Simulation summary

Task: estimate the GGA-PBEsol result for the ordered Zr$_{0.5}$Ti$_{0.5}$O$_{2}$ (1 0 0) surface (I-4m2) (d$_{slab}$ = 5.8 Å).
Answer: conduction band minimum below the vacuum level 4.09 eV

Q: What does GGA-PBE give for the ordered Mg$_{0.5}$Zn$_{0.5}$O (0 1 0) surface (Pmc2$_{1}$) (d$_{slab}$ = 11.4 Å)?
A: The conduction band minimum below the vacuum level is 4.23 eV.

Task: estimate the GGA-PBEsol result for the (111) surface of Cs2ZrI6 (Fm-3m) (13.3 Å film).
Answer: conduction band minimum below the vacuum level 3.80 eV

Q: What does GGA-PBEsol give for the ordered Ge$_{0.75}$Si$_{0.25}$ (11-20) surface (P3m1) (11.9 Å slab, dangling bonds saturated with H)?
A: The conduction band minimum below the vacuum level is 3.53 eV.